Calculated properties

Compound, Space group, System, Theory, Result
Ca3GaN, Pm-3m, -, SevenNet-l3i5 (machine-learned potential), lowest optical phonon at the zone centre (negative if imaginary) 103.7 cm⁻¹
BeS, P-3m1, -2% biaxial strain in the (0001) plane, HSE06+D3, lowest optical phonon at the zone centre (negative if imaginary) 174.6 cm⁻¹
monoclinic NaBO₂ (sodium metaborate), C2/c, -, rVV10, lowest optical phonon at the zone centre (negative if imaginary) 72.71 cm⁻¹
monoclinic Cs₂K₂Cd₄AsP₃, Cm, at 0.5 GPa, HSE, lowest optical phonon at the zone centre (negative if imaginary) 42.80 cm⁻¹
orthorhombic HgCd₄Se₄Te, Imm2, constrained to the HgZn₄Se₄Te lattice, PET-OMAD-S (machine-learned potential), lowest optical phonon at the zone centre (negative if imaginary) -43.32 cm⁻¹
HfTiGe2C4, P3m1, -, HSE, lowest optical phonon at the zone centre (negative if imaginary) 53.56 cm⁻¹
monoclinic MgZn₂PBr₃, Pm, constrained to the CdZn₂PBr₃ lattice, GGA-PBEsol, lowest optical phonon at the zone centre (negative if imaginary) 41.41 cm⁻¹; mean electronic relative permittivity 4.672; long-wavelength refractive index (mean over directions) 2.162
Zn2F3I, Cm, -, HSE06+D3, lowest optical phonon at the zone centre (negative if imaginary) 28.24 cm⁻¹
rhombohedral LaNiSi₂, R-3m, constrained to the SrNiSi₂ lattice, HSE, lowest optical phonon at the zone centre (negative if imaginary) 118.4 cm⁻¹
tetragonal VGe₂ (vanadium digermanide), I4/mmm, sheared by +1.8% between the [001] and [110] axes, HSE, lowest optical phonon at the zone centre (negative if imaginary) 169.5 cm⁻¹
tetragonal MoPt₂Ni, P4/mmm, -, MACE-MPA-0 (machine-learned potential), lowest optical phonon at the zone centre (negative if imaginary) 67.61 cm⁻¹
orthorhombic FeRu₃Ga₁₂, Amm2, "biaxial ε∥ = +1.2%, (001) plane", r²SCAN, lowest optical phonon at the zone centre (negative if imaginary) 65.28 cm⁻¹